DFT results

Q: What does r2SCAN+rVV10 give for a bilayer of α-In2Se3-type Al2Se3, top layer fourfold side down and bottom layer fourfold side up, sliding from AcBbA BcCaB to AcBbA CaAbC stacking (sites lettered from the bottom, anions in capitals) (remark: not checked against measurements)?
A: The 2D elastic coefficient C11 for an individual layer is 108.7 N/m and the 2D elastic coefficient C12 for an individual layer is 34.4 N/m.

Q: What does rev-vdW-DF2 give for In2S3 bilayer of the α-In2Se3 type, fourfold faces on the outside, going from AbBcA BaCcB to AbBcA CbAaC stacking by sliding (at -4% biaxial strain, sites lettered from the bottom, anions in capitals) (remark: not checked against measurements)?
A: The 2D elastic coefficient C11 for an individual layer is 96.2 N/m and the 2D elastic coefficient C12 for an individual layer is 42.9 N/m.